Computed values

CdZnTe2 in R3m was studied in PBEsol, where its compression modulus equals 45 GPa.